| crystal | space group | theory | remark | result |
|---|---|---|---|---|
| Ba₅InI₄ | I4/m, #87 | r2SCAN+rVV10 | - | formation energy -1.43 eV/atom |
| Na₄In₃GaS₈ | R3̄m, #166 | r2SCAN | - | minimum Ga–S interatomic distance 2.53 Å; minimum In–S interatomic distance 2.63 Å; minimum Na–S interatomic distance 2.85 Å |
| Hf₂Ni₂Si₃ | Cmcm, #63 | r2SCAN | - | Im ε_inter at ħω = 0.5 eV 59; Im ε_inter at ħω = 0.75 eV 41; Im ε_inter at ħω = 1 eV 29; Im ε_inter at ħω = 1.25 eV 27; Im ε_inter at ħω = 1.5 eV 27; Im ε_inter at ħω = 2 eV 23 |
| YFeRuP₂ | I4̄m2, #119 | r2SCAN | - | reflectivity (450 nm) 42 %; reflectivity (550 nm) 45 %; reflectivity (633 nm) 45 %; reflectivity (650 nm) 46 % |
| NaPr2IrO6 | P21/c | r2SCAN | - | CBM effective mass 10.00 m_e |
| weberite Na₂NiGaF₇ | - | r2SCAN+U | - | compression modulus 69 GPa |
| C₁₁H₈Br₂N₄ | Cc, #9 | r2SCAN+rVV10 shifted to the HSE06 gap | - | refractive index n along [010] at λ = 589 nm 1.81; refractive index at 589 nm nearly normal to the ab plane 2.05; refractive index at 589 nm for light polarized at 4° to a 2.45 |
| Ni₂PtZn₂ | C2/m, #12 | r2SCAN | - | ⟨V_Bader⟩(Ni) 11.4 Å3; ⟨V_Bader⟩(Pt) 18.1 Å3; ⟨V_Bader⟩(Zn) 10.8 Å3 |
| MnFe₃Sb₂(PO₄)₆ | P1, #1 | r2SCAN+U | - | K/G 1.66; longitudinal wave speed cL 5.07 km/s; shear-wave speed cs 2.93 km/s; average acoustic velocity 3.25 km/s; characteristic Debye temperature Θ 410 K; minimum lattice thermal conductivity 1.1 W/(m K) |
| Ba2GaTe4 | P21/m | r2SCAN+rVV10 | - | minimum Ga–Te interatomic distance 2.58 Å; minimum Ba–Te interatomic distance 3.48 Å |
| Sc3CoSb2 | Pnma | r2SCAN | - | theoretical energy gap including spin-orbit interaction 0.00 eV |
| CaY₂Te₂Se₂ | P2/m, #10 | r2SCAN+rVV10 | - | stiffness matrix element C46 8.4 GPa |
| YWGe₃ | P6₃/mmc, #194 | r2SCAN | - | number of 4p electrons per germanium atom in filled states 2.8; occupied Ge 4p band centre relative to EF -4.17 eV |
| C₆H₁₀Cl₂N₄ | P2₁/c, #14 | r2SCAN+rVV10 | - | number of 2p electrons per carbon atom in filled states 2.5; normalized first moment of the occupied C 2p projected density of states about the VBM -5.94 eV; number of 1s electrons per hydrogen atom in filled states 0.5; normalized first moment of the occupied H 1s projected density of states about the VBM -7.55 eV; number of 2p electrons per nitrogen atom in filled states 3.9; normalized first moment of the occupied N 2p projected density of states about the VBM -6.35 eV |
| LaAsO₃ | R3m, #160 | r2SCAN | - | electron density-of-states effective mass 2.4 m_e; effective density of states in the conduction band at 300 K 9.2e+19 cm^-3; energy separation to the next conduction band 0.73 eV; hole effective mass mh* 9.3 m_e; hole density-of-states effective mass 30 m_e; hole effective density of states (Nv) at 300 K 4.2e+21 cm^-3 |
| Na₆CoS₄ | P6₃mc, #186 | r2SCAN | - | stiffness matrix element C11 59.5 GPa; stiffness matrix element C12 29.3 GPa; stiffness matrix element C13 21.0 GPa; stiffness matrix element C33 53.2 GPa; stiffness matrix element C44 16.0 GPa |
| HfMn2Ga4 | I4/mmm | r2SCAN | - | ρ × λ (worst axis) 22.9 ×10⁻¹⁶ Ω m² |
| RbGa₃ | I4̄m2, #119 | r2SCAN shifted to the HSE06 gap | - | theoretical optical absorption onset relative to Eg 0.22 eV; threshold energy for direct absorption of 10 per micrometer 0.89 eV; direct absorption coefficient at 589 nm 52 per μm; ideal solar cell efficiency for a 0.5 μm thick absorber with direct absorption only 15.2 % |
| BaPb₂O₂Te | P2₁/m, #11 | r2SCAN+rVV10 | - | compression modulus 31 GPa |
| K₂NiO₂ | I4/mmm, #139 | r2SCAN+U | - | electron density-of-states effective mass 22 m_e; effective density of states in the conduction band at 300 K 2.6e+21 cm^-3; gap to the next-higher conduction band in the same spin channel 0.00 eV; hole effective mass mh* 2.6 m_e; hole density-of-states effective mass 5.0 m_e; hole effective density of states (Nv) at 300 K 2.8e+20 cm^-3 |
| Ba2Al2S5 | C2/c | r2SCAN+rVV10 | - | mean atomic volume 25.6 Å³/atom |
| Cs₂KCu₂Cl₆ | C2/m, #12 | r2SCAN+U+rVV10 | - | number of 5p electrons per cesium atom in filled states 6.0; occupied Cs 5p band centre relative to EF -7.32 eV; number of 3p electrons per potassium atom in filled states 6.0; occupied K 3p band centre relative to EF -12.50 eV; number of 3d electrons per copper atom in filled states 9.6; occupied Cu 3d band centre relative to EF -2.85 eV |
| Mg₂Al₃Si₂ | C2/m, #12 | r2SCAN | - | ⟨V_Bader⟩(Mg) 6.5 Å3; ⟨V_Bader⟩(Al) 16.2 Å3; ⟨V_Bader⟩(Si) 30.7 Å3 |
| Zr₃RhIr₂ | Immm, #71 | r2SCAN | - | Zr 4d partial density of states at the Fermi level per eV per Zr atom 0.42; Rh 4d partial density of states at the Fermi level per eV per Rh atom 0.24; Ir 5d partial density of states at the Fermi level per eV per Ir atom 0.27 |
| Sn2SbSe | P4mm | r2SCAN+rVV10 | - | compression modulus 45 GPa |
| Ba₃InGaSn₂ | Imm2, #44 | r2SCAN | - | G 21.0 GPa; elastic modulus (E) 51.8 GPa; ν 0.23; density 5.38 g/cm3; bulk modulus −V(∂P/∂V) 32.4 GPa; universal anisotropy index (5G_V/GR + KV/KR − 6) 0.30 |
| Li₆Ho(BO₃)₃ | P2₁/c, #14 | r2SCAN | 4f levels left out | band-gap shift per unit pressure 50.1 meV/GPa; theoretical band gap volume deformation potential -4.28 eV; theoretical logarithmic volume derivative of the minimum direct bandgap -4.28 eV; bulk modulus −V(∂P/∂V) 85.5 GPa |
| Ca3Ni2O6 | I4/mmm | r2SCAN+U | - | largest on-site spin moment (sphere-integrated) 1.02 Bohr magnetons |
| Ca₉Y₃Co₄O₂₄ | P1, #1 | r2SCAN+U | - | net magnetization 0.23 μ_B/atom |
| Cu₃Au₂Ga₂ | C2/m, #12 | r2SCAN | - | Vzz(Ga) -1.95 ×10²¹ V/m²; η of the EFG at Ga 0.80; magnitude of the Ga quadrupole coupling constant 8.08 MHz; highest nuclear quadrupole resonance frequency of gallium 4.45 MHz |
| K₃AgF₆ | P2₁/c, #14 | r2SCAN shifted to the HSE06 gap | - | long-wavelength index of refraction 1.56; optical dielectric constant 2.42; refractive index at 589 nm 1.59; optical anisotropy Δn in the long-wavelength limit 0.008; birefringence at 589 nm 0.011; Abbe number (νd) 18 |
| YCo₃P₂ | C2/m, #12 | r2SCAN | - | average QTAIM charge of Y 1.72 e; average QTAIM charge of Co -0.02 e; average QTAIM charge of P -0.83 e |